PbRaTeO6 in No. 149 by GAM (remark: doubtful: it includes the strain energy of another functional's geometry) -> formation energy -1.31 eV per atom
InAuPd2Sc4 in No. 166 by r2SCAN+SOC -> density of states within about 0.2 eV of the Fermi level 0.645 states/eV per atom
VPO4F in No. 2, neutral P-on-vanadium antisite defect (P_V) (site 2 of 2), periodic cell with 28 atoms by r2SCAN+rVV10 -> calculated widest gap near the Fermi level 1.183 eV, calculated gap between filled and empty levels 0.029 eV
paratellurite (tellurium dioxide), (100) slab, 7.3 Å thick layer by mBEEF (remark: doubtful: it includes the strain energy of another functional's geometry) -> surface energy 0.35 J/m²
ThCr2Si2-type Co2SrSi2 in No. 139, neutral Si-on-Co antisite defect (Si_Co), supercell size: 25 atoms, reference: pure elements by GAM (remark: doubtful: it relaxed to a cell whose proportions differ from the given one's by over 8%) -> formation energy 0.06 eV
CuZrSi in No. 62 by r2SCAN -> lattice constant a 6.509 Å, lattice constant b 3.922 Å, lattice constant c 7.253 Å, density 6.560 g/cm³, mean distance to the nearest neighbour 2.499 Å, shortest distance between two atoms 2.361 Å
GaAlO3 in Cm, Hg substituting for Ga (site 2 of 3), 1 in 9 by mTASK -> net spin moment of the cell 1 μB, largest spin moment on one atom 0.218 μB
Al5Ru6Mo in No. 71 by r2SCAN -> density of states within about 0.4 eV of the Fermi level 0.496 states/eV per atom